Computed values

| Crystal | System | Method | Remark | Result |
|---|---|---|---|---|
| SiMe3Cl adsorbed on α-cristobalite SiO2(101) with 2.4 OSiMe3 and 2.4 OH per nm² | 0.61 intact molecules per nm² | r2SCAN+rVV10 | one of several forms of this termination | substrate deformation energy E_def,sub 0.08 eV; molecular deformation energy on adsorption 0.01 eV; adsorbate-surface interaction energy relative to the deformed fragments -0.49 eV; E_ads,nl (nonlocal dispersion part of the adsorption energy) -0.39 eV |
| clean β2(2×4) reconstruction of GaAs(001) | reaction GaCl3(g) → GaCl2* + Cl* (dissociative adsorption; GaCl2 goes to the Ga atom and Cl to the As atom) at a threefold atom at the trench's edge and the dimer atom that it bears (bare Ga and bare As), in-plane supercell area 2.55 nm² | r2SCAN+rVV10 | not checked against measurements | ΔE_ads before reaction (negative if bound) -1.65 eV; reaction energy at the most stable site found, from separated reactants to product -1.16 eV |
| otherwise H-covered Si(001)-2×1 | band of the bend of SiH bonded to Cl and two Si (the lower in wavenumber of 2 such; one mode per cell) at the reacting site before the step Cl* + H* → HCl(g) (with both atoms from the first of two neighbouring top atoms that aren't dimerised (SiH-Cl and GeH-H); each site atom also has an outer H), 2.4 nm² cell | PBEsol | not checked against measurements | integrated IR absorption intensity per cell, polarised along the surface normal 0.0 km/mol |
| a-Si3N4 slab terminated by NH2 (4.3 nm⁻²) and NH (4.3 nm⁻²) | reaction NH2* + CF3COOH → O2CCF3* + NH3, in-plane cell area 1.16 nm² | r2SCAN+rVV10 | this method missed its lab check on barriers; its edge-sharing tetrahedra may be unusually reactive; one patch of a glass that a learned potential made; the slab has a lower form | activation energy from the adsorbed state 0.60 eV; energy of the transition state with respect to the separated reactants -0.36 eV; largest local barrier along the path, from an on-path minimum 0.84 eV |
| amorphous Si2N2O with 1.7 NH2, 3.4 OH and 3.4 NH per nm² | reaction OH* + BuSH → SBu* + H2O (BuSH = butanethiol), 1.18 nm² cell | HSE06-D3(BJ)//r2SCAN+rVV10 | not checked against measurements; its edge-sharing tetrahedra may be unusually reactive; one patch of a glass that a learned potential made; the slab has a lower form | energy change of reaction from isolated reactants to adsorbed products -0.53 eV; reaction energy from the separated reactants to the separated products 0.13 eV; ΔE_des (gaseous product) 0.66 eV |
| bare Pt(111) | reaction MoCl5 → MoCl4* + Cl* at a full inhibitor layer of 3-hexyne (bound by hexyne → C6H9* + ½ H2; 3.0 per nm²), 1.67 nm² cell | r2SCAN+rVV10 | not checked against measurements; a surface atom is drawn up, over an unknown barrier; an unconfirmed saddle | energy of the transition state with respect to the separated reactants 0.73 eV; E_TS(inhibited) − E_TS(uninhibited), each at its best site 3.84 eV |
| gas-phase dissociative electron attachment e⁻ + CuCp2 → CuCp + Cp⁻ | - | ωB97M-V//ωB97X-D3(BJ) | not checked against measurements | minimum energy thermochemically required for the reaction at 0 K 0.10 eV |
| bare Ru(0001) | reaction Hf(NMe2)4 → C8H23HfN4* + H* (by C-H scission; Hf(NMe2)4 = tetrakis(dimethylamido)hafnium) at a full inhibitor layer of isopropanol (bound by iPrOH → C3H7O* + ½ H2; 3.8 per nm²), 1.57 nm² cell | r2SCAN+rVV10 | an unconfirmed saddle; the inhibitors move aside, over an unknown barrier | interatomic distance between the reacting carbon and hydrogen atoms at the transition state 1.63 angstrom; interatomic distance between the reacting hydrogen and ruthenium atoms at the transition state 1.68 angstrom; interatomic distance between the reacting carbon and ruthenium atoms at the transition state 2.41 angstrom |